Computed values

At the r²SCAN+rVV10 level, orthorhombic TlInAs2 (space group Cmmm) shows a net magnetization of 0.00 μB/atom.

At the r²SCAN+rVV10 level, monoclinic Zn2PdIrS5 (space group Pm) shows an average volume per atom of 18.1 Å³/atom.

According to r2SCAN meta-GGA, monoclinic TlAgS2 (space group P2/c) has an average volume per atom of 25.7 Å³/atom.

At the r2SCAN meta-GGA level, tetragonal niobium dioxide fluoride (space group P4mm) shows a r2SCAN electronic dielectric constant of 3.29.

At the r2SCAN meta-GGA level, tetragonal YCo (space group I41/amd) shows a ΔHf of -0.08 eV per atom.

According to r²SCAN+rVV10, monoclinic MgZrAs2Se6 (space group P21/c) has a ΔHf of -0.80 eV per atom.

At the r2SCAN meta-GGA level, Nb4Ge3 (space group P63/mcm) shows an average volume per atom of 16.6 Å³/atom.

At the r²SCAN+rVV10 level, triclinic MgCO3·5H2O (space group P-1) shows a density of 1.92 g cm⁻³ and a cohesive energy (E_coh) of 4.13 eV per atom.